First-principles data

| Crystal | Symmetry | Case | Theory | Remark | Result |
|---|---|---|---|---|---|
| D019 Fe3Ge | P63/mmc | spins up-down-up-down | GGA-PBEsol | doubtful | density of states within about 0.4 eV of the Fermi level 1.353 states/eV per atom; energy relative to the parallel start 119.1 meV per Fe atom |
| LiAgIn2Sn2Se8 | Imm2 | - | r²SCAN | doubtful | hole mass (harmonic mean over directions) 0.999 m_e |
| Sc4AsTeSeS | P2/m | on the lattice of Sc4SbTeSeS | GGA-PBEsol | - | calculated band gap 0.0 eV |
| SrPbPI | Pmm2 | - | HSE | - | calculated band gap 0.7 eV |
| ScIr2Hf | Fm-3m | - | SCAN | - | density of states within about 0.2 eV of the Fermi level 0.735 states/eV per atom; mean Fermi velocity 5.322 10⁵ m/s |
| CrN2 | P-6m2 | - | SevenNet-l3i5 (machine-learned potential) | - | formation energy -0.1 eV per atom |
| CoC6N6H3 | P-31m | - | PET-OMat-S (machine-learned potential) | - | formation energy 0.2 eV per atom |
| W5TiNi2 | P-4m2 | - | PET-OMat-S (machine-learned potential) | without LO-TO splitting | highest zone-center phonon frequency 376 cm⁻¹ |